First-principles data

orthorhombic CuAg2AsS4 (Pmn21); r2SCAN; electronic permittivity 9.41; lowest optical vibration at Γ 33 cm⁻¹; highest vibration at Γ, with the longitudinal shift 381 cm⁻¹; mean frequency of the polar vibrations 118 cm⁻¹
tetragonal PdGdSi3 (I4mm); r2SCAN+rVV10; formation energy -0.6 eV per atom